The (110) surface of TaPd [P4/nmm] was studied in RPBE (remark: on (110), next to Ta), where its DFT-RPBE CH4 dissociation barrier starting from the gas-phase molecule equals 0.746 eV, its RPBE energy of the CH4 dissociation transition state relative to the gas-phase molecule and clean surface equals 0.75 eV and its RPBE dissociative adsorption energy of CH4 (adjacent fragments) equals -0.61 eV. The (211) surface of CaSi2O5 [P-1] was studied in DFT (r2SCAN), where its surface energy σ equals 0.8 J/m2. Within r²SCAN+rVV10, against HSE06's band edges, interstitial Ni in CdI2-type SiS2 [P-3m1] is found to have a depth of the donor charge transition level from the CBM of 0.78 eV and a deepest defect level measured from the nearest band edge of 0.78 eV. Y5BiTe5 [C2/m] was studied in r²SCAN+rVV10, where its V/N equals 32 Å³ per atom.